First-principles data

With r2SCAN+rVV10, we obtain for the reaction GaCH3(g) + H* → GaH(CH3)* (insertion in a surface bond) at a surface Sn atom next to Ge on H-covered Ge(001)-2×1 (2.56 nm² cell) a d_Ga-Sn (new bond, final state) of 2.61 Å and a d_Ga-H (new bond, final state) of 1.55 Å.